SOD-magnesium oxide
functional: PW91
Hill-averaged shear modulus GH: 31.15 GPa
modulus of elasticity (Hill average): 83.22 GPa
total energy with respect to the NaCl-type structure: 199.5 meV/atom
expt.: MgO (Fm-3m): shear modulus 128 GPa (recommended reference value G0, fully dense), Young's modulus 310 GPa (ceramic, typical value)

cubic SrTi2SnO6 (Fm-3m)
functional: SevenNet-0 (machine-learned potential)
E_form: -2.70 eV per atom